Within harmonic transition-state theory on RPBE//rev-vdW-DF2, *MoO₂Br₂ → *MoO₂Br + *Br on Mo(110) predosed with oxygen to 10.7 atoms nm⁻² (periodic surface cell of 1.12 square nanometres) (remark: the layer has a lower arrangement that the search missed; the barrier may be too high, as the path starts above the reactants' lowest state; the layer rearranges into a higher form than its reference, and a lower one may exist) is found to have a log10 of the reactive sticking probability at 300 °C, assuming no blocking by the layer of -4.8.
O₂_ads → 2 O_ads on Ru(0001) (preadsorbed Cp, 1.3 nm⁻²) (periodic surface cell of 1.59 square nanometres) was studied in harmonic transition-state theory on r²SCAN+rVV10//rev-vdW-DF2 (remark: the same calculation in rev-vdW-DF2 missed its lab check on clean surfaces' barriers; any barrier to entering the layer is left out), where its log10 of the reactive sticking probability at 300 °C, assuming no blocking by the layer equals 0.0.
Within harmonic transition-state theory on rev-vdW-DF2, Cl–H bond scission in adsorbed HCl on Ir(111) with a Cl precoverage of 6.8 × 10^14 cm⁻² (periodic surface cell of 1.03 square nanometres) (remark: this method missed its lab check on clean surfaces' barriers; any barrier to entering the layer is left out) is found to have a log10 of the reactive sticking probability at 300 °C, assuming no blocking by the layer of -0.3.
Within harmonic transition-state theory on optB88-vdW//rev-vdW-DF2, the reaction Rh(acac)3* → Rh(acac)2* + acac* on Rh(111) precovered with 5.1 H per nm² (1.57 nm² cell, acac: acetylacetonate) (remark: the same calculation in rev-vdW-DF2 missed its lab check on clean surfaces' barriers; any barrier to entering the layer is left out; DFT didn't follow the whole path; may be too fast, as any rise to the separated fragments isn't counted) is found to have a log10 of the reactive sticking probability at 300 °C, assuming no blocking by the layer of 0.0.